Simulation summary

Crystal & Symmetry & Theory & Result \\
\hline
CsTlCoBr$_4$ & No. 11 & r2SCAN+U+rVV10 & sizes of spin moments (with spin-orbit coupling, Co) 2.58 μB \\
La$_2$NpPuN$_6$ & No. 14 & r2SCAN & sizes of spin moments (with spin-orbit coupling, Np) 1.00 μB; sizes of spin moments (with spin-orbit coupling, Pu) 1.74 μB \\